According to r²SCAN, a (100)-oriented surface of cesium calcium iodide Cs2CaI4 (space group I4/mmm) (6.0 Å slab) has an IP of 5.93 eV.

At the r²SCAN+rVV10 level, neutral Se_Te (site 4 of 6) in a sheet of Bi5SbSe3Te6 (30 atoms per supercell) (remark: doubtful) shows an IP of 5.67 eV.

According to r²SCAN, neutral Va_Sr in a sheet of strontium calcium iodide Sr2CaI6 (45 atoms per supercell) has an IP of 6.75 eV.

According to HSE, the (11-20) surface of PbGeTeO6 (space group P312) (10.2 Å film) has an IP of 8.04 eV.

At the r²SCAN level, a (001)-oriented surface of rubidium thallium gold iodide RbTlAu2I4 (space group I222) (13.0 Å slab) shows an IP of 6.10 eV.

At the MS-B86bl level, a (110)-oriented surface of potassium silver telluride KAg3Te2 (space group C2/m) (4.3 Å slab) shows an IP of 4.37 eV.

According to BEEF-vdW, a (010)-oriented surface of Cu2HgGeS3Te (space group Cm) (11.9 Å slab) has an IP of 5.68 eV.

At the HSE level, a (010)-oriented surface of cesium gold copper selenide Cs2AuCuSe2 (space group C2/m) (5.4 Å slab) shows an IP of 2.87 eV.

At the r²SCAN+SOC level, a (010)-oriented surface of potassium palladium sulfide K2PdS2 (space group Cmc21) (17.2 Å slab) shows an IP of 3.18 eV.

At the TASK level, a two-dimensional crystal of Sb2SSe2 (space group R-3m) (1L nanosheet) shows an IP of 5.47 eV.

Experiment gives MoTe2 (P63/mmc) an ionisation energy of 4.9 eV ((0001) face, photoemission). According to HSE, a sheet of MoTe2 (space group P-6m2) (3 layers) (remark: doubtful) has an IP of 5.17 eV.

According to GGA-PBEsol, a (11-20)-oriented surface of RbIrPoO6 (space group P312) (5.5 Å slab) has an IP of 5.62 eV.

At the LDA level, a two-dimensional crystal of GeSbTe3 (space group R-3) (1L nanosheet) shows an IP of 5.16 eV.

According to HSE, a (100)-oriented surface of sodium platinum sulfide Na2PtS2 (space group Cmc21) (5.3 Å slab) (remark: doubtful: the k-mesh, or the interpolation on it, may be too coarse) has an IP of 4.69 eV.

According to r²SCAN, a (11-20)-oriented surface of magnesium bismuth oxide MgBiO3 (space group R-3) (11.1 Å slab) has an IP of 6.09 eV.

According to r²SCAN+D3(BJ), a (100)-oriented surface of potassium cadmium tin sulfide K2CdSnS4 (space group C2) (14.2 Å slab) has an IP of 6.04 eV.

According to HSE, a (010)-oriented surface of lanthanum niobate (LaNbO4) (space group P2/c) (5.7 Å slab) has an IP of 7.76 eV.

According to r²SCAN, the (100) surface of Ca3Ag2F8 (space group P2/m) (13.3 Å film) has an IP of 5.72 eV.

At the r²SCAN-L level, the (0001) surface of In2Se (space group P63/mmc) (11.3 Å film) shows an IP of 3.52 eV.

According to HISS, a two-dimensional crystal of ZnPS3 has an IP of 7.58 eV.

According to HISS, the (110) surface of Cs2RuCl6 (space group Fm-3m) (3.6 Å film) has an IP of 7.60 eV.

According to r²SCAN, a (100)-oriented surface of In3PAs2 (space group Imm2) (4.3 Å slab) has an IP of 5.42 eV.

According to HSE, neutral Va_Se in a sheet of bismuth selenobromide (BiSeBr) (36 atoms per supercell) (remark: doubtful) has an IP of 6.18 eV.

According to HSE12, a (111)-oriented surface of antifluorite potassium polonide (9.6 Å slab) has an IP of 4.04 eV.

According to r²SCAN, the (010) surface of TlHfS2F (space group P21/m) (3.6 Å film) has an IP of 6.45 eV.

At the LDA level, a (010)-oriented surface of beryllium zinc selenide BeZnSe2 (space group Pmc21) (13.2 Å slab) shows an IP of 5.84 eV.

At the LDA level, a (11-20)-oriented surface of ruthenium thallium fluoride RuTlF6 (space group R-3m) (3.8 Å slab) shows an IP of 7.45 eV.

At the r²SCAN level, a (010)-oriented surface of Pb4SnS4Se (space group Imm2) (8.9 Å slab) shows an IP of 4.38 eV.

According to HISS, a (110)-oriented surface of barium strontium sulfide BaSr3S4 (space group P4/mmm) (6.1 Å slab) has an IP of 5.22 eV.

According to r²SCAN, neutral Va_F in a sheet of zirconium tetrafluoride (ZrF4) (40 atoms per supercell) has an IP of 3.82 eV.

At the LDA level, a sheet of AuInTe2 (space group Pccm) (1 layer) shows an IP of 5.64 eV.

According to sX-LDA, the (110) surface of Fr3FeF6 (space group Fm-3m) (6.8 Å film) has an IP of 8.32 eV.